Simulation summary

Task: estimate the LDA result for cubic InZnPtMg (F-43m, no. 216).
Answer: average volume per atom 16.4 A^3/atom

Task: estimate the LAK result for trigonal Au2Pt3 (P-3m1, no. 164) (remark: doubtful: it includes the strain energy of another functional's geometry).
Answer: E_form 0.09 eV per atom

Task: estimate the PET-OMat-S (machine-learned potential) result for monoclinic WTaTi2C4 (P2/m, no. 10) (remark: without LO-TO splitting).
Answer: maximum zone-center phonon frequency (no LO-TO splitting) 714 cm-1

Task: estimate the PBEsol+D3(BJ) result for Al3AsSb2 (I-4m2).
Answer: E_form -0.12 eV per atom

Task: estimate the r2SCAN result for monoclinic In2CaS3O (Cm, no. 8).
Answer: average volume per atom 21.2 A^3/atom

Task: estimate the HSE06 result for rhombohedral ZnNa2O2 (R-3m, no. 166) (remark: doubtful).
Answer: harmonic average of the effective mass of holes over crystal directions 2.783 mₑ

Q: What does PBEsol give for orthorhombic Rh2MgCa2 (Immm, no. 71)?
A: The bulk elastic modulus is 69 GPa.

Q: What does SCAN+rVV10 give for cinnabar (mercury sulfide) (P3221, no. 154) (+1.5% strain along [0001], no Poisson relaxation)?
A: The strain energy per atom is 0.889 meV atom⁻¹ and the uniaxial stress (tension positive) is 0.932 GPa.

Task: estimate the PBEsol result for tetragonal ordered Rb2S0.5Se0.5 (P4/mmm, no. 123) (+1% biaxial strain in (001), no Poisson relaxation) (remark: without LO-TO splitting).
Answer: maximum zone-center phonon frequency (no LO-TO splitting) 151 cm-1

Q: What does PET-OMat-S (machine-learned potential) give for tetragonal NiPdIn2 (P4/mmm, no. 123) (+6.75% [001]/[100] shear strain)?
A: The strain energy per atom is 12.63 meV atom⁻¹ and the shear stress σ_s is 3.583 GPa.

Task: estimate the SCAN result for Hf4AuC2As (P-6m2).
Answer: average volume per atom 15.8 A^3/atom

Task: estimate the vdW-DF3-opt2 result for rhombohedral Ga4InP4Sb (R3m, no. 160) (remark: doubtful: it includes the strain energy of another functional's geometry).
Answer: E_form -0.22 eV per atom